Q: What does DFT-PBEsol give for Ni$_{3}$Si$_{2}$ [No. 166]?
A: The lowest zone-center optical phonon frequency (negative if imaginary) is 72.77 cm⁻¹.

Q: What does DFT-PBEsol give for GaAl7N8 [Cmmm] (+1% biaxial strain in the (001) plane)?
A: The lowest zone-center optical phonon frequency (negative if imaginary) is 170.8 cm⁻¹, the average κ$_{L}$ at 300 K is 26.42 W/m-K and the isotopically pure lattice thermal conductivity κ$_{pure}$ at 300 K, averaged over x, y and z is 26.52 W/m-K.